Computed values

Mg6ZnCd3 (space group Cm); SCAN (remark: doubtful: it includes the strain energy of another functional's geometry); mixing energy relative to Mg3Zn2 and Mg3Cd2 in the Immm structure 7.233 meV atom⁻¹
monoclinic ordered Mg0.6Zn0.3Cd0.1 (space group Cm); HSEsol (remark: doubtful: the cell and its end members may not have kept one structure); mixing energy relative to Mg3Zn2 and Mg3Cd2 in the Immm structure 5.280 meV atom⁻¹